First-principles data

SnPb2CaTe3S (Pm) by r2SCAN0 → computed band-gap energy 1.80 eV